Calculated properties

| Formula | System | Method | Remark | Initial-state contribution to the O 1s binding energy shift from the average over O atoms in the defect-free film [eV] | Initial-state O 1s core-level shift (CLS) from the same atom's binding energy in the pristine structure [eV] |
|---|---|---|---|---|---|
| amorphous InGaZnO4 of low density (5.24 g/cm³) | O atom (bonded to 1 In and 2 Ga; 3.58 Å from the defect) at an O vacancy (charge 0; the missing O was bonded to 2 In and 1 Zn; nearest metals In at 1.6 Å, In at 1.7 Å, Zn at 2.2 Å, Ga at 3.2 Å and Zn at 3.3 Å) | r2SCAN meta-GGA | not checked against measurements; a learned potential made the glass; with the core hole its sign may differ | 0.07 | 0.00 |